compound	symmetry	system	functional	remark	result
ZrVAs	I4/mmm, tetragonal	-	PBEsol	-	mean density of states in a window of roughly ±0.2 eV centred on EF 0.660 states/eV per atom; G_Hill 72.79 GPa; polycrystalline Young's modulus (Hill) 190.9 GPa; C11 210.4 GPa; C12 155.3 GPa; C13 128.3 GPa
MgCu2SnTe4	I-42m, tetragonal	-	HSE06	-	volume 30.2 Å^3/atom
InGa4SbP4	Cm, monoclinic	-	HSE06	-	harmonic average of the effective mass of holes over crystal directions 0.278 m0; mixing energy relative to InGa4Sb5 and InGa4P5 in the Imm2 structure 29.97 meV atom⁻¹
TaTiVN3	P-6	-	PBEsol	-	electron-phonon resistivity at 300 K 26.4 micro-ohm cm
Sc2InN3	C2/c, monoclinic	-	DD-r2SCANH	-	calculated smallest valence-to-conduction band gap at the same k-point 2.691 eV
LaPtSi	I41md	-1% biaxial strain in the (001) plane	PBEsol	without LO-TO splitting	highest optical phonon frequency at Γ 344 1/cm
BaMgO2	P4/mmm, tetragonal	-	PBEsol	doubtful: the cell and its end members may not have kept one structure	mixing energy relative to MgO and BaO in the Fm-3m structure 601.4 meV atom⁻¹
Ga3AsN2	Cmc21, orthorhombic	-	r2SCAN+rVV10	-	volume 14.3 Å^3/atom